{"compound": "BaSrGa4S4Se4", "space_group": "C222", "system": "at 4 GPa", "method": "PET-OMAD-S (machine-learned potential)", "lowest ω_opt(Γ) (< 0 if imaginary) [cm-1]": 25.82}
{"compound": "YBiO3", "space_group": "R-3", "method": "GGA-PBEsol", "lowest ω_opt(Γ) (< 0 if imaginary) [cm-1]": 101.8, "isotropic average of the lattice thermal conductivity tensor at room temperature [W m-1 K-1]": 3.300, "lattice thermal conductivity perpendicular to the c axis at room temperature [W m-1 K-1]": 3.431, "κ_L,c(300 K) [W m-1 K-1]": 3.038, "orientation-averaged phonon thermal conductivity at room temperature for isotopically pure material [W m-1 K-1]": 3.300}
{"compound": "Zr2RhGe", "space_group": "P21/m", "method": "GGA-PBEsol", "lowest ω_opt(Γ) (< 0 if imaginary) [cm-1]": 87.89}
{"compound": "Al2SiTe", "space_group": "I-42d", "method": "PET-OMAD-S (machine-learned potential)", "lowest ω_opt(Γ) (< 0 if imaginary) [cm-1]": 69.18, "isotropic average of the lattice thermal conductivity tensor at room temperature [W m-1 K-1]": 12.97, "lattice thermal conductivity perpendicular to the c axis at room temperature [W m-1 K-1]": 13.25, "κ_L,c(300 K) [W m-1 K-1]": 12.42, "orientation-averaged phonon thermal conductivity at room temperature for isotopically pure material [W m-1 K-1]": 13.46}
{"compound": "SrMn2P2", "space_group": "P-3m1", "method": "HSE", "remark": "doubtful: it relaxed to a cell whose proportions differ from the given one's by over 8%", "lowest ω_opt(Γ) (< 0 if imaginary) [cm-1]": 114.4}
{"compound": "Y6Ge3Se2S", "space_group": "C2/m", "system": "+1.5% biaxial strain in the (001) plane, other dimensions held", "method": "SevenNet-l3i5 (machine-learned potential)", "lowest ω_opt(Γ) (< 0 if imaginary) [cm-1]": 72.60}
{"compound": "Pd4Ga", "space_group": "Cmmm", "system": "on the lattice of Pd4Si", "method": "HSE", "lowest ω_opt(Γ) (< 0 if imaginary) [cm-1]": 113.7}
{"compound": "ZrNbMoRu", "space_group": "F-43m", "method": "GGA-PBEsol", "lowest ω_opt(Γ) (< 0 if imaginary) [cm-1]": 188.4, "electron-phonon interaction constant lambda": 0.447, "average distance an electron travels between collisions at room temperature [nm]": 6.618}
{"compound": "MgHgSn2P4", "space_group": "I-4", "system": "+1.6% uniaxial strain along [001], other dimensions held", "method": "r²SCAN", "lowest ω_opt(Γ) (< 0 if imaginary) [cm-1]": 52.27}
{"compound": "MgCu4Sn", "space_group": "F-43m", "system": "-1% biaxial strain in the (001) plane", "method": "GGA-PBEsol", "lowest ω_opt(Γ) (< 0 if imaginary) [cm-1]": 73.71}
{"compound": "Mg2Y2LuIn", "space_group": "P-3m1", "system": "-1.5% biaxial strain in the (0001) plane", "method": "HSE", "lowest ω_opt(Γ) (< 0 if imaginary) [cm-1]": 81.04}
{"compound": "La2FeAlO6", "space_group": "I4/m", "system": "+1.5% biaxial strain in the (001) plane", "method": "r²SCAN", "remark": "not the ground state", "lowest ω_opt(Γ) (< 0 if imaginary) [cm-1]": -92.97}